{"formula": "AlScGaInS6", "sg": "R3", "xc": "DFT-PBEsol", "E_f [eV atom⁻¹]": -1.01}
{"formula": "defect chalcopyrite zinc gallium sulfide", "case": "biaxially strained by -1% in the (001) plane", "xc": "DFT (r2SCAN)", "strain perpendicular to the (001) plane [%]": 0.952}
{"formula": "GeSi2N4", "sg": "R3m", "case": "-1.2% uniaxial strain along [1-100]", "xc": "CHGNet 0.3.0 (machine-learned potential)", "total energy per atom referenced to zero strain [meV atom⁻¹]": 1.353, "axial stress under uniaxial loading (tensile positive) [GPa]": -3.897}
{"formula": "HfSnS2Se2", "sg": "P3m1", "case": "+2% biaxial strain in the (0001) plane", "xc": "rev-vdW-DF2", "strain perpendicular to the (0001) plane [%]": -1.272}